Calculated properties

1. monoclinic Ca$_3$PuHf$_2$N$_6$ [C2/m]: DFT-r2SCAN mean Bader charge (Ca) 1.44 e, mean Bader charge (Pu) 1.98 e, mean Bader charge (Hf) 2.36 e, mean Bader charge (N) -1.83 e
2. monoclinic CeCuOTe [P2$_1$/m]: DFT-r2SCAN mean Bader charge (Ce) 1.99 e, mean Bader charge (Cu) 0.22 e, mean Bader charge (O) -1.34 e, mean Bader charge (Te) -0.87 e
3. orthorhombic YCuZn [Pnma]: DFT-r2SCAN mean Bader charge (Y) 1.62 e, mean Bader charge (Cu) -0.97 e, mean Bader charge (Zn) -0.65 e
4. monoclinic Pd$_7$ZnBi$_2$As$_2$ [C2/m]: DFT-r2SCAN mean Bader charge (Pd) -0.24 e, mean Bader charge (Zn) 0.54 e, mean Bader charge (Bi) 0.49 e, mean Bader charge (As) 0.09 e
5. monoclinic Ba$_2$SiSe$_2$S$_2$ [P2$_1$/m]: r2SCAN+rVV10 mean Bader charge (Ba) 1.50 e, mean Bader charge (Si) 2.49 e, mean Bader charge (Se) -1.30 e, mean Bader charge (S) -1.45 e
6. rhombohedral Ca$_2$Al$_3$Sn [R-3m]: DFT-r2SCAN mean Bader charge (Ca) 1.29 e, mean Bader charge (Al) -0.33 e, mean Bader charge (Sn) -1.60 e
7. tetragonal La$_3$ScMg$_4$ [P4/mmm]: DFT-r2SCAN mean Bader charge (La) 0.60 e, mean Bader charge (Sc) 0.81 e, mean Bader charge (Mg) -0.65 e
8. orthorhombic SrCa$_2$Al$_2$Ge$_2$ [Immm]: DFT-r2SCAN mean Bader charge (Sr) 1.31 e, mean Bader charge (Ca) 1.37 e, mean Bader charge (Al) 0.32 e, mean Bader charge (Ge) -2.35 e
9. cubic ordered Zr$_{0.5}$Ti$_{0.5}$Ni$_2$ [F-43m]: DFT-r2SCAN mean Bader charge (Zr) 1.49 e, mean Bader charge (Ti) 1.33 e, mean Bader charge (Ni) -0.70 e
10. NbPt6Al [P4/mmm]: DFT-r2SCAN mean Bader charge (Nb) 1.75 e, mean Bader charge (Pt) -0.64 e, mean Bader charge (Al) 2.08 e
11. monoclinic Sr$_4$Au$_2$Bi$_5$ [P2/m]: r2SCAN+rVV10 mean Bader charge (Sr) 1.37 e, mean Bader charge (Au) -0.91 e, mean Bader charge (Bi) -0.73 e
12. monoclinic BaGa$_2$GeO$_6$ [C2/c]: DFT-r2SCAN mean Bader charge (Ba) 1.65 e, mean Bader charge (Ga) 1.96 e, mean Bader charge (Ge) 2.48 e, mean Bader charge (O) -1.34 e
13. monoclinic Ba$_3$Pt$_2$Sb$_4$ [C2/m]: r2SCAN+rVV10 mean Bader charge (Ba) 1.32 e, mean Bader charge (Pt) -1.12 e, mean Bader charge (Sb) -0.43 e
14. tetragonal Zr$_5$Mn$_4$Rh [P4/mmm]: DFT-r2SCAN mean Bader charge (Zr) 1.03 e, mean Bader charge (Mn) -0.89 e, mean Bader charge (Rh) -1.62 e
15. monoclinic Y$_2$GaSi$_2$ [C2/m]: DFT-r2SCAN mean Bader charge (Y) 1.56 e, mean Bader charge (Ga) -0.75 e, mean Bader charge (Si) -1.18 e
16. orthorhombic Sc$_5$SbTe$_4$ [Immm]: r2SCAN+rVV10 mean Bader charge (Sc) 1.53 e, mean Bader charge (Sb) -1.74 e, mean Bader charge (Te) -1.47 e
17. orthorhombic Nb$_{12}$AlSn$_3$ [Pmmm]: DFT-r2SCAN mean Bader charge (Nb) 0.25 e, mean Bader charge (Al) -0.01 e, mean Bader charge (Sn) -1.01 e
18. trigonal Ba$_2$Ag$_6$In [P-3m1]: DFT-r2SCAN mean Bader charge (Ba) 1.24 e, mean Bader charge (Ag) -0.38 e, mean Bader charge (In) -0.20 e
19. monoclinic RbYbP$_4$O$_{12}$ [P2$_1$/c]: DFT-r2SCAN mean Bader charge (Rb) 0.91 e, mean Bader charge (Yb) 2.35 e, mean Bader charge (P) 3.87 e, mean Bader charge (O) -1.56 e
20. C5H5N5 [P21/c]: r2SCAN+rVV10 mean Bader charge (C) 0.77 e, mean Bader charge (H) 0.16 e, mean Bader charge (N) -0.94 e
21. cubic Tl$_3$TaS$_4$ [I-43m]: r2SCAN+rVV10 mean Bader charge (Tl) 0.62 e, mean Bader charge (Ta) 2.04 e, mean Bader charge (S) -0.97 e
22. orthorhombic La$_2$Zn$_5$In$_3$ [Ibam]: DFT-r2SCAN mean Bader charge (La) 1.47 e, mean Bader charge (Zn) -0.33 e, mean Bader charge (In) -0.42 e
23. trigonal CsBiSnBr$_6$ [P312]: r2SCAN+rVV10 mean Bader charge (Cs) 0.87 e, mean Bader charge (Bi) 1.54 e, mean Bader charge (Sn) 1.21 e, mean Bader charge (Br) -0.60 e
24. orthorhombic K$_3$Hg$_{11}$ [Immm]: DFT-r2SCAN mean Bader charge (K) 0.79 e, mean Bader charge (Hg) -0.22 e
25. Ho(C2O4)F·4H2O [C2/c]: r2SCAN+rVV10 mean Bader charge (Ho) 2.34 e, mean Bader charge (H) 0.63 e, mean Bader charge (C) 1.76 e, mean Bader charge (O) -1.26 e, mean Bader charge (F) -0.79 e
26. orthorhombic La$_3$Ni$_3$Zn [Cmcm]: DFT-r2SCAN mean Bader charge (La) 1.11 e, mean Bader charge (Ni) -0.97 e, mean Bader charge (Zn) -0.42 e
27. monoclinic Na$_2$Lu(CO$_3$)$_2$F [C2/c]: DFT-r2SCAN mean Bader charge (Na) 0.90 e, mean Bader charge (Lu) 2.30 e, mean Bader charge (C) 2.35 e, mean Bader charge (O) -1.33 e, mean Bader charge (F) -0.82 e
28. orthorhombic Zr$_2$RhPt [Amm2]: DFT-r2SCAN mean Bader charge (Zr) 1.69 e, mean Bader charge (Rh) -1.54 e, mean Bader charge (Pt) -1.84 e
29. tetragonal Hg$_4$CdTeSe$_4$ [I-4m2]: r2SCAN+rVV10 mean Bader charge (Hg) 0.36 e, mean Bader charge (Cd) 0.81 e, mean Bader charge (Te) -0.15 e, mean Bader charge (Se) -0.53 e
30. rhombohedral LaAu$_3$Te$_3$ [R-3]: r2SCAN+rVV10 mean Bader charge (La) 1.71 e, mean Bader charge (Au) -0.34 e, mean Bader charge (Te) -0.23 e
31. Sc4PdZn2Ga [R-3m]: DFT-r2SCAN mean Bader charge (Sc) 1.48 e, mean Bader charge (Pd) -1.99 e, mean Bader charge (Zn) -1.16 e, mean Bader charge (Ga) -1.63 e
32. monoclinic C$_5$H$_{12}$N$_2$O [P2$_1$/c]: r2SCAN+rVV10 mean Bader charge (C) 0.49 e, mean Bader charge (H) 0.12 e, mean Bader charge (O) -1.31 e, mean Bader charge (N) -1.32 e